First-principles data

DD-PBE0 on HSE06 geometries run on m-zirconium(IV) oxide, germanium–carbon complex (Ge_Zr–C_O), charge -1, spin 1/2, on the O site with 4 Zr at a mean 2.21 Å, about C1 symmetry, nucleus: Zr with 6 O at 2.05 to 2.30 Å and 1 C at 2.37 Å, 2.37 Å from the atom with the most spin (remark: this charge is never the stable one) finished: quadrupole coupling eQVzz/h of ⁹¹Zr = -30.4 MHz, net spin on the atom (in its Voronoi cell) = 0.064 electrons
DFT-HSE06 run on HfZrO4 (space group Pc), Al on Zr's site next to La on Zr's site, polar orthorhombic phase, Hf and Zr in alternate (001) planes, charge -1, spin 1/2, about C1 symmetry, nucleus: Zr with 7 O at 2.06 to 2.22 Å, 2.15 Å from the atom with the most spin (remark: this charge is never the stable one) finished: quadrupole coupling eQVzz/h of ⁹¹Zr = -15.0 MHz, field-gradient asymmetry η = 0.45, net spin on the atom (in its Voronoi cell) = -0.008 electrons, net s spin on the atom (in its PAW sphere) = -0.002 electrons, net d spin on the atom (in its PAW sphere) = -0.006 electrons